Simulation summary

Q: What does DFT-r2SCAN give for vacancy-mediated Sb diffusion on the Si sublattice in silicon (path: the lowest for long-range travel, charge -1) (remark: a rival form or path lies close; it may have changed its form; this method missed its lab check)?
A: The migration barrier at -1% strain under uniaxial stress along [110] in the most favourable orientation is 1.343 eV.